Calculated properties

Compound	Symmetry	System	Method	Remark	Result
monoclinic hafnium oxide	P21/c, no. 14	beryllium substituting for hafnium, net spin 0 μB at charge 0 and 1 μB at charge -1, in a metastable form at charge -1	DD-r2SCAN	it has rearranged away from the named sites; the same atoms are lower as another defect; one charge is never the lowest (negative U)	mass-weighted displacement ΔQ between the charge states (0/-1) 6.14 amu^½ Å; largest displacement of an atom between the charge states (0/-1) 0.89 Å
diamond cubic silicon	Fd-3m, no. 227	interstitial hafnium atom, net spin 2 μB at charge +2 and 3 μB at charge +1	DD-r2SCAN	the spin is unsure	mass-weighted displacement ΔQ between the charge states (+2/+1) 0.97 amu^½ Å; largest displacement of an atom between the charge states (+2/+1) 0.06 Å
beta-Si3N4	P63/m	interstitial N, net spin 1 μB at charge -2 and 0 μB at charge -3, in a metastable form at charge -2	HISS	one charge is never the lowest (negative U); an unsure charge correction	mass-weighted displacement ΔQ between the charge states (-2/-3) 1.34 amu^½ Å; largest displacement of an atom between the charge states (-2/-3) 0.13 Å